First-principles data

SrPdAl9 (P6_3/mmc) / r²SCAN / per-atom electron population of the occupied Pd(4d) states: 9.3 / palladium 4d band centre (filled states only, Fermi level at zero): -5.06 eV / per-atom electron population of the occupied Al(3p) states: 2.2 / aluminum 3p band centre (filled states only, Fermi level at zero): -3.75 eV
NaBa3Ru2O9 (P6_3/mmc) / r²SCAN / per-atom electron population of the occupied Ba(5p) states: 5.9 / barium 5p band centre (filled states only, Fermi level at zero): -11.73 eV / per-atom electron population of the occupied Ru(4d) states: 5.5 / ruthenium 4d band centre (filled states only, Fermi level at zero): -4.73 eV / per-atom electron population of the occupied O(2p) states: 5.0 / oxygen 2p band centre (filled states only, Fermi level at zero): -3.02 eV
TlBaZnBr5 (C2/c) / r2SCAN+rVV10 / per-atom electron population of the occupied Tl(6s) states: 2.0 / barycentre of the filled part of the Tl 6s band referenced to the valence band edge Ev: -3.10 eV / per-atom electron population of the occupied Tl(6p) states: 0.7 / per-atom electron population of the occupied Ba(5p) states: 6.0 / barycentre of the filled part of the Ba 5p band referenced to the valence band edge Ev: -11.23 eV / per-atom electron population of the occupied Zn(3d) states: 10
Na6O(AsO4)Br (F-43m) / r²SCAN / per-atom electron population of the occupied Br(4p) states: 5.7 / barycentre of the filled part of the Br 4p band referenced to the valence band edge Ev: -2.31 eV
Mg2Ag7Sn2Bi (Cmmm) / r²SCAN / per-atom electron population of the occupied Bi(6s) states: 1.9 / bismuth 6s band centre (filled states only, Fermi level at zero): -11.10 eV / per-atom electron population of the occupied Bi(6p) states: 3.7 / bismuth 6p band centre (filled states only, Fermi level at zero): -3.31 eV
Tl4TeS (C2/c) / r2SCAN+rVV10 / per-atom electron population of the occupied Tl(6s) states: 1.7 / barycentre of the filled part of the Tl 6s band referenced to the valence band edge Ev: -5.06 eV / per-atom electron population of the occupied Tl(6p) states: 1.2 / per-atom electron population of the occupied Te(5s) states: 1.7 / barycentre of the filled part of the Te 5s band referenced to the valence band edge Ev: -10.60 eV / per-atom electron population of the occupied Te(5p) states: 4.3
La2Cu3Ga5 (Ibam) / r²SCAN / per-atom electron population of the occupied Ga(4s) states: 1.1 / gallium 4s band centre (filled states only, Fermi level at zero): -6.32 eV / per-atom electron population of the occupied Ga(4p) states: 2.3 / gallium 4p band centre (filled states only, Fermi level at zero): -2.77 eV
BaSrCuGeSi2 (Fmmm) / r²SCAN / per-atom electron population of the occupied Ba(5p) states: 6.0 / barium 5p band centre (filled states only, Fermi level at zero): -13.64 eV / per-atom electron population of the occupied Cu(3d) states: 9.8 / copper 3d band centre (filled states only, Fermi level at zero): -3.27 eV / per-atom electron population of the occupied Ge(4s) states: 1.5 / germanium 4s band centre (filled states only, Fermi level at zero): -8.64 eV
C18H14Cl2CoN2 (P2/c) / r2SCAN+rVV10 / per-atom electron population of the occupied C(2p) states: 2.8 / barycentre of the filled part of the C 2p band referenced to the valence band edge Ev: -5.37 eV / per-atom electron population of the occupied Cl(3p) states: 5.6 / barycentre of the filled part of the Cl 3p band referenced to the valence band edge Ev: -2.22 eV
Fe2GaCl8 (Cm) / r2SCAN+U+rVV10 / per-atom electron population of the occupied Fe(3d) states: 6.0 / barycentre of the filled part of the Fe 3d band referenced to the valence band edge Ev: -5.00 eV / per-atom electron population of the occupied Ga(4s) states: 0.9 / barycentre of the filled part of the Ga 4s band referenced to the valence band edge Ev: -8.56 eV / per-atom electron population of the occupied Ga(4p) states: 1.5 / per-atom electron population of the occupied Cl(3p) states: 5.4
Hf2Co2Ir2GaAl (P-4m2) / r²SCAN / per-atom electron population of the occupied Hf(5d) states: 3.1 / hafnium 5d band centre (filled states only, Fermi level at zero): -3.25 eV / per-atom electron population of the occupied Co(3d) states: 7.8 / cobalt 3d band centre (filled states only, Fermi level at zero): -2.20 eV / per-atom electron population of the occupied Ir(5d) states: 8.0 / iridium 5d band centre (filled states only, Fermi level at zero): -3.40 eV
Mg3Ga8 (Immm) / r²SCAN / per-atom electron population of the occupied Ga(4s) states: 1.1 / gallium 4s band centre (filled states only, Fermi level at zero): -7.00 eV / per-atom electron population of the occupied Ga(4p) states: 2.5 / gallium 4p band centre (filled states only, Fermi level at zero): -3.74 eV